r2SCAN+rVV10 predicts that one Ca atom on free-standing graphene with a divacancy whose 4 rim atoms are replaced by N and O in turn (where it lands) has a net atomic charge of Ca from Bader analysis of 1.58 e, a m_Hirshfeld(Ca) of 0.00 μ_B, a total spin moment M_tot of 0.0 μ_B, a nearest-neighbour Ca–N distance of 2.22 Å and a nearest-neighbour Ca–O distance of 2.25 Å.